Computed values

Q: What does r2SCAN+SOC give for electron transport in NaDyS2 in No. 166?
A: The Seebeck coefficient at 300 K (doping 1e+18 per cm³) is -534 μV/K, the Seebeck coefficient at 300 K (doping 1e+19 per cm³) is -337 μV/K, the Seebeck coefficient at 300 K (doping 1e+20 per cm³) is -155 μV/K and the Seebeck coefficient at 300 K (doping 1e+21 per cm³) is -43 μV/K.